DFT results

Crystal	Symmetry	System	Theory	Result
orthorhombic Mg1 Ra2 Sb2	Ibam	121Sb Mössbauer effect	r2SCAN+rVV10	Sb isomer shift δ (vs. InSb) 1.22 mm/s; signed quadrupole coupling constant (QCC) of Sb 2.01 mm/s; antimony electric field gradient (V_zz) -4.58 ×10²¹ V/m²; EFG asymmetry parameter η at the Sb site 0.81
skutterudite EuOs4Sb12	-	121Sb Mössbauer effect	r2SCAN+rVV10	Sb isomer shift δ (vs. InSb) 0.10 mm/s; signed quadrupole coupling constant (QCC) of Sb 8.84 mm/s; antimony electric field gradient (V_zz) -20.2 ×10²¹ V/m²; EFG asymmetry parameter η at the Sb site 0.44
tetragonal Bi2 La1 Sb1	P4/mmm	121Sb Mössbauer effect	r2SCAN+rVV10	Sb isomer shift δ (vs. InSb) -2.01 mm/s; signed quadrupole coupling constant (QCC) of Sb -15.64 mm/s; antimony electric field gradient (V_zz) 35.7 ×10²¹ V/m²; EFG asymmetry parameter η at the Sb site 0.00
tetragonal Ge1 Ni6 Sb1	P4/mmm	121Sb Mössbauer effect	r2SCAN	Sb isomer shift δ (vs. InSb) 2.88 mm/s; signed quadrupole coupling constant (QCC) of Sb -1.37 mm/s; antimony electric field gradient (V_zz) 3.13 ×10²¹ V/m²; EFG asymmetry parameter η at the Sb site 0.00
orthorhombic Ni2 Pd1 Sb1	Pmmn	121Sb Mössbauer effect	r2SCAN	Sb isomer shift δ (vs. InSb) 2.83 mm/s; signed quadrupole coupling constant (QCC) of Sb 0.91 mm/s; antimony electric field gradient (V_zz) -2.08 ×10²¹ V/m²; EFG asymmetry parameter η at the Sb site 0.73
tetragonal Rb2 S1 Sb2 Sc2	I4/mmm	121Sb Mössbauer effect	r2SCAN+rVV10	Sb isomer shift δ (vs. InSb) 0.92 mm/s; signed quadrupole coupling constant (QCC) of Sb 1.31 mm/s; antimony electric field gradient (V_zz) -2.98 ×10²¹ V/m²; EFG asymmetry parameter η at the Sb site 0.00
trigonal Gd1 Mn1 O6 Sb1	P312	121Sb Mössbauer effect	r2SCAN	Sb isomer shift δ (vs. InSb) 7.89 mm/s; signed quadrupole coupling constant (QCC) of Sb -1.84 mm/s; antimony electric field gradient (V_zz) 4.19 ×10²¹ V/m²; EFG asymmetry parameter η at the Sb site 0.02
hexagonal Bi1 K4 Na2 Sb1	P-6m2	121Sb Mössbauer effect	r2SCAN+rVV10	Sb isomer shift δ (vs. InSb) 1.11 mm/s; signed quadrupole coupling constant (QCC) of Sb 0.04 mm/s; antimony electric field gradient (V_zz) -0.081 ×10²¹ V/m²; EFG asymmetry parameter η at the Sb site 0.00
Ni6Ge2Sb	P-62m	121Sb Mössbauer spectrum	r2SCAN	Sb isomer shift δ (vs. InSb) 2.62 mm/s; signed quadrupole coupling constant (QCC) of Sb -7.49 mm/s; antimony electric field gradient (V_zz) 17.1 ×10²¹ V/m²; EFG asymmetry parameter η at the Sb site 0.00
hexagonal Pd1 Sb1 Tb1	P63/mmc	121Sb Mössbauer effect	r2SCAN	Sb isomer shift δ (vs. InSb) 2.39 mm/s; signed quadrupole coupling constant (QCC) of Sb 3.15 mm/s; antimony electric field gradient (V_zz) -7.18 ×10²¹ V/m²; EFG asymmetry parameter η at the Sb site 0.00
orthorhombic Cs2 Na1 Sb2 Sn1	Ibam	121Sb Mössbauer effect	r2SCAN+rVV10	Sb isomer shift δ (vs. InSb) 0.08 mm/s; signed quadrupole coupling constant (QCC) of Sb 11.59 mm/s; antimony electric field gradient (V_zz) -26.4 ×10²¹ V/m²; EFG asymmetry parameter η at the Sb site 0.76
Mn2CrSbO6	P21/c	121Sb Mössbauer spectrum	r2SCAN	Sb isomer shift δ (vs. InSb) 8.00 mm/s; signed quadrupole coupling constant (QCC) of Sb -1.31 mm/s; antimony electric field gradient (V_zz) 2.99 ×10²¹ V/m²; EFG asymmetry parameter η at the Sb site 0.25
orthorhombic O4 Sb1 Sc1	Cmmm	121Sb Mössbauer effect	r2SCAN	Sb isomer shift δ (vs. InSb) 8.11 mm/s; signed quadrupole coupling constant (QCC) of Sb -5.36 mm/s; antimony electric field gradient (V_zz) 12.2 ×10²¹ V/m²; EFG asymmetry parameter η at the Sb site 0.93
monoclinic Ca1 F5 Sb1	P21/c	121Sb Mössbauer effect	r2SCAN	Sb isomer shift δ (vs. InSb) -7.11 mm/s; signed quadrupole coupling constant (QCC) of Sb 12.86 mm/s; antimony electric field gradient (V_zz) -29.3 ×10²¹ V/m²; EFG asymmetry parameter η at the Sb site 0.19
2H-GaSb	-	121Sb Mössbauer effect	r2SCAN+rVV10	Sb isomer shift δ (vs. InSb) 0.82 mm/s; signed quadrupole coupling constant (QCC) of Sb -0.73 mm/s; antimony electric field gradient (V_zz) 1.68 ×10²¹ V/m²; EFG asymmetry parameter η at the Sb site 0.00
hexagonal Rh6 Sb3 Si1 Sr1	P-6m2	121Sb Mössbauer effect	r2SCAN	Sb isomer shift δ (vs. InSb) 1.67 mm/s; signed quadrupole coupling constant (QCC) of Sb -5.13 mm/s; antimony electric field gradient (V_zz) 11.7 ×10²¹ V/m²; EFG asymmetry parameter η at the Sb site 0.68
orthorhombic Au14 Cr1 Sb1	Amm2	121Sb Mössbauer effect	r2SCAN	Sb isomer shift δ (vs. InSb) -1.99 mm/s; signed quadrupole coupling constant (QCC) of Sb 10.11 mm/s; antimony electric field gradient (V_zz) -23.1 ×10²¹ V/m²; EFG asymmetry parameter η at the Sb site 0.08
orthorhombic Pt2 Sb1 Sn1	Pmma	121Sb Mössbauer effect	r2SCAN	Sb isomer shift δ (vs. InSb) -0.08 mm/s; signed quadrupole coupling constant (QCC) of Sb 0.36 mm/s; antimony electric field gradient (V_zz) -0.83 ×10²¹ V/m²; EFG asymmetry parameter η at the Sb site 0.52
cubic Cs2AgSbBr6	-	121Sb Mössbauer effect	r2SCAN+rVV10	Sb isomer shift δ (vs. InSb) -9.22 mm/s; signed quadrupole coupling constant (QCC) of Sb 0.00 mm/s
hexagonal Cu1 Sb1 Yb1	P63/mmc	121Sb Mössbauer effect	r2SCAN	Sb isomer shift δ (vs. InSb) 2.28 mm/s; signed quadrupole coupling constant (QCC) of Sb 3.21 mm/s; antimony electric field gradient (V_zz) -7.32 ×10²¹ V/m²; EFG asymmetry parameter η at the Sb site 0.00
hexagonal C2 Sb1 Y3	P63/mmc	121Sb Mössbauer effect	r2SCAN	Sb isomer shift δ (vs. InSb) -1.19 mm/s; signed quadrupole coupling constant (QCC) of Sb 19.75 mm/s; antimony electric field gradient (V_zz) -45.0 ×10²¹ V/m²; EFG asymmetry parameter η at the Sb site 0.00
orthorhombic Hf1 Nb1 Sb1	Pnma	121Sb Mössbauer effect	r2SCAN	Sb isomer shift δ (vs. InSb) 2.72 mm/s; signed quadrupole coupling constant (QCC) of Sb -2.85 mm/s; antimony electric field gradient (V_zz) 6.51 ×10²¹ V/m²; EFG asymmetry parameter η at the Sb site 0.30
orthorhombic Cs1 Cu1 K1 Sb1	Cmcm	121Sb Mössbauer effect	r2SCAN+rVV10	Sb isomer shift δ (vs. InSb) 1.43 mm/s; signed quadrupole coupling constant (QCC) of Sb -0.52 mm/s; antimony electric field gradient (V_zz) 1.20 ×10²¹ V/m²; EFG asymmetry parameter η at the Sb site 0.38
orthorhombic Ag5 Sb1 Y6	Immm	121Sb Mössbauer effect	r2SCAN	Sb isomer shift δ (vs. InSb) 1.29 mm/s; signed quadrupole coupling constant (QCC) of Sb 1.43 mm/s; antimony electric field gradient (V_zz) -3.25 ×10²¹ V/m²; EFG asymmetry parameter η at the Sb site 0.62
monoclinic P1 Pd8 Sb2	C2/m	121Sb Mössbauer effect	r2SCAN	Sb isomer shift δ (vs. InSb) 1.71 mm/s; signed quadrupole coupling constant (QCC) of Sb -2.31 mm/s; antimony electric field gradient (V_zz) 5.27 ×10²¹ V/m²; EFG asymmetry parameter η at the Sb site 0.74
cubic Nb6 Sb1 Ta1	Pm-3	121Sb Mössbauer effect	r2SCAN	Sb isomer shift δ (vs. InSb) 2.94 mm/s; signed quadrupole coupling constant (QCC) of Sb 0.00 mm/s
Rb2AuSb	Cmcm	121Sb Mössbauer spectrum	r2SCAN+rVV10	Sb isomer shift δ (vs. InSb) 1.01 mm/s; signed quadrupole coupling constant (QCC) of Sb 6.15 mm/s; antimony electric field gradient (V_zz) -14.0 ×10²¹ V/m²; EFG asymmetry parameter η at the Sb site 0.04
Sc2SbP	P63/mmc	121Sb Mössbauer spectrum	r2SCAN	Sb isomer shift δ (vs. InSb) 1.06 mm/s; signed quadrupole coupling constant (QCC) of Sb 2.29 mm/s; antimony electric field gradient (V_zz) -5.22 ×10²¹ V/m²; EFG asymmetry parameter η at the Sb site 0.00
trigonal F6 Ni1 Rb1 Sb1	P3	121Sb Mössbauer effect	r2SCAN	Sb isomer shift δ (vs. InSb) -8.82 mm/s; signed quadrupole coupling constant (QCC) of Sb 7.93 mm/s; antimony electric field gradient (V_zz) -18.1 ×10²¹ V/m²; EFG asymmetry parameter η at the Sb site 0.00
tetragonal B2 Nb5 Sb1	I4/mcm	121Sb Mössbauer effect	r2SCAN	Sb isomer shift δ (vs. InSb) 2.79 mm/s; signed quadrupole coupling constant (QCC) of Sb -3.69 mm/s; antimony electric field gradient (V_zz) 8.42 ×10²¹ V/m²; EFG asymmetry parameter η at the Sb site 0.00
La4SnSbS2	P2/m	121Sb Mössbauer spectrum	r2SCAN+rVV10	Sb isomer shift δ (vs. InSb) 1.12 mm/s; signed quadrupole coupling constant (QCC) of Sb -1.16 mm/s; antimony electric field gradient (V_zz) 2.65 ×10²¹ V/m²; EFG asymmetry parameter η at the Sb site 0.43
tetragonal P2 Pt7 Sb2 Y1	I4/mmm	121Sb Mössbauer effect	r2SCAN	Sb isomer shift δ (vs. InSb) -1.30 mm/s; signed quadrupole coupling constant (QCC) of Sb 6.77 mm/s; antimony electric field gradient (V_zz) -15.4 ×10²¹ V/m²; EFG asymmetry parameter η at the Sb site 0.00